compound	case	functional	remark	calculated doped-supercell band gap (filled to empty bands, sampled k-points) [eV]
c-Ge (Fd-3m) containing 1.4×10²¹ Se atoms per cm³ on lattice sites (3.12 at.%)	neutral dopants in a periodic supercell, undoped r2SCAN lattice parameters, without SOC, CBM taken at L	TASK on r2SCAN geometries	not checked against measurements; a negative gap means that bands overlap; its carriers are neither clearly free nor bound	-0.246
bulk ZnSe (F-43m) in which In substitutes for 6.25% of the Zn (N_In = 1.4×10²¹ cm⁻³)	regularly spaced neutral dopants, constrained to the pristine r2SCAN cell, no SO coupling	r²SCAN	not checked against measurements; a negative gap means that bands overlap; its carriers are neither clearly free nor bound	-0.604
2H-MoSe<sub>2</sub> (space group P63/mmc) with Tc replacing 4.17% of the Mo atoms (6.7×10²⁰ cm⁻³)	bulk layered host, neutral dopants in periodic supercell geometry, lattice held at undoped r2SCAN+rVV10 values, site sym. mm2, w/o SOC	LAK on r2SCAN+rVV10 geometries	not checked against measurements; another form is close in energy, and other methods may prefer it; other states lie between the host-like edges	0.337
Zn<sub>2</sub>SnO<sub>4</sub> (P<sub>4122</sub>) with Mo at 1.5×10²¹ cm⁻³ on 12.5% of Sn sites	regularly spaced neutral dopants, constrained to the pristine r2SCAN cell, no SO coupling	r²SCAN	not checked against measurements; other states lie between the host-like edges	0.275